Y5BSe4 (I4/m, No. 87), Sc_Y (next to 2 B and 4 Se), 1/15 substitution
functional: PET-OMAD-S (machine-learned potential)
substitution energy: 0.5 eV

HfZr2Ti2N5 (I4mm), (110) surface, 8.9 Å film
functional: DFT-PBEsol
density of electronic states g(E) within roughly 0.2 eV on either side of the Fermi level: 0.427 states/eV per atom

Pb2CdSnTe4 (P4mm, No. 99), Sn_Pb^{0} (site 2 of 2), 32-atom supercell, referenced to the pure elements
functional: PET-OMat-S (machine-learned potential)
ΔEf: 0.2 eV

L12 Fe3Ga (Pm-3m, No. 221), Ru_Ga, 1/8 substitution
functional: DFT-PBEsol
remark: doubtful
substitution energy: 1.5 eV

Ag5Cu4 (Fmm2, No. 42), (010) face, t_film = 17.6 Å
functional: r²SCAN+SOC
density of electronic states g(E) within roughly 0.2 eV on either side of the Fermi level: 0.251 states/eV per atom

BaPdTe, (110)-oriented film, thickness ≈ 11 Å, indices referred to the ordered cell
functional: DFT (LDA)
EA: 2.8 eV

PtNi3 (R-3m), (10-10) surface, 6.0 Å film
functional: hybrid DFT (HSE06)
total magnetic moment per atom: 0.9 μ_B/atom

Y5Sc4Rh4 (I4/m, No. 87), (101) face, t_film = 11.8 Å
functional: HISS
remark: doubtful: it includes the strain energy of another functional's geometry
surface energy per unit area: 1.1 J/m2